Simulation summary

Q: What does r2SCAN+rVV10 give for the band of the Si-O stretch of OH bonded to Si (mixed with the bend of OH bonded to Si; motion of the slab's own bonds; one mode per cell) at the reacting site after the step O-H* + (O)2MoCl3* → (O)3MoCl2* + HCl (earlier: MoCl5 binds at O-H and loses Cl as HCl, then the grafted group loses Cl as HCl to another O-H) on SiO<sub>2</sub> (amorphous, surface OH: 4.1 nm⁻²) (1.5 nm² per periodic cell) (remark: not checked against measurements; one small patch, and a learned potential made the glass; the product may have lower forms)?
A: The IR band intensity per simulation cell (electric field along the surface normal) is 62 km/mol.